Simulation summary

According to DFT-PBEsol, V<sub>2</sub>W<sub>2</sub>B<sub>3</sub>C (Cm, no. 8) (remark: doubtful: the cell and its end members may not have kept one structure) has an energy of mixing from VWB2 and VWC2 in the Amm2 structure of 110.7 meV/atom.